DFT results

Crystal  Space group  System  Theory  Remark  IP [eV]
beta-gallium oxide  C2/m  (100) surface plane, 6.0-Å-thick slab  PBEsol  -  7.1
GaS (gallium(II) sulfide)  -  2D sheet  WC  -  6.2
rhombohedral LuTlPI  R3m  2D sheet, 2-layer  rev-vdW-DF2  doubtful  5.5
ScNbO4  I41/a  (001) surface, 5.3 Å film  PBE  -  7.1